{"formula": "Y4Cu2S", "sg": "C2/m", "xc": "r2SCAN meta-GGA", "S quadrupolar coupling magnitude [MHz]": 1.36, "S NQR frequency ν_NQR (highest line) [MHz]": 0.688}
{"formula": "Mg2PdCuGa4", "sg": "Amm2", "xc": "r2SCAN meta-GGA", "Cu quadrupolar coupling magnitude [MHz]": 6.78, "Cu NQR frequency ν_NQR (highest line) [MHz]": 3.89}